r2SCAN ΔSCF gives a P vacancy paired with Mg on the In site in zinc-blende InP (charge 0, atom: P with 1 Mg at 2.45 Å and 3 In at 2.54 to 2.55 Å, 2.5 Å from the defect) (remark: such values missed their lab check, which had only other elements; one k-point can split like atoms by about 0.3 eV) a core-level P 2p binding-energy shift (relative to the perfect crystal) of -0.35 eV, an initial-state part of the P 2p shift (relative to the perfect crystal) of -0.44 eV and a final-state (screening) part of the P 2p shift (relative to the perfect crystal) of 0.09 eV.